Q: What does LDA give for Mo2S3Te in P3m1 (+1.5% uniaxial strain along [0001])?
A: The strain energy is 0.581 meV atom⁻¹ and the uniaxial stress (+ tensile, − compressive) is 0.750 GPa.

Task: estimate the HSE06@PBE result for MgCdPb<sub>2</sub>O<sub>4</sub> in Pm, #6.
Answer: calculated minimum direct band gap 3.154 eV